First-principles data

formula  system  method  remark  common logarithm of the fraction of sites occupied by the intact molecule at equilibrium at 250 °C, disregarding reactions
a-HfO2 with an OH site density of 6.7 sites/nm²  HfCl4 adsorbed on a full inhibitor layer of trichloro(propyl)silane (bound by Si(nPr)Cl3 + H* → SiC3H7Cl2* + HCl; 2.5 per nm²), less one molecule per cell,, 1.19 nm² slab cell, gas phase at 10 Pa  transition-state theory on HSE06-D3(BJ)//r2SCAN+rVV10  not checked against measurements; one patch of a glass that a learned potential made; with estimated vibrations  0.0
methylated a-SiO2 (SiOCH model) with 2.8 Si-CH3 and 1.4 OH per nm²  bis(1-dimethylamino-2-propoxo)copper adsorbed, 1.45 nm² slab cell, gas phase at 10 Pa  transition-state theory on r2SCAN+rVV10  not checked against measurements; one patch of a glass that a learned potential made; the slab may have a lower form  -2.4
bare TiN(100)  Mo(CO)6 adsorbed on a full inhibitor layer of ethanol (bound by EtOH → C2H5O* + ½ H2; 6.7 per nm²), less one molecule per cell,, 1.78 nm² cell, gas at 10 Pa  transition-state theory on optB88-vdW//r2SCAN+rVV10  not checked against measurements; with estimated vibrations  -6.5
Cu (111), bare  tricarbonyl(1,3-cyclohexadiene)ruthenium adsorbed on a full inhibitor layer of acetylacetone (enol) (bound by Hacac → C5H7O2* + ½ H2; 2.7 per nm²), 1.48 nm² slab cell, gas phase at 10 Pa  transition-state theory on r2SCAN+rVV10  not checked against measurements; the inhibitors move aside, over an unknown barrier; with estimated vibrations  -11.6
W (110), bare  bis(acetylacetonato)dioxomolybdenum adsorbed on a full inhibitor layer of acetylacetone (enol) (bound by Hacac → C5H7O2* + ½ H2; 2.7 per nm²), less one molecule per cell,, 1.48 nm² slab cell, gas phase at 10 Pa  transition-state theory on r2SCAN+rVV10  not checked against measurements; with estimated vibrations  0.0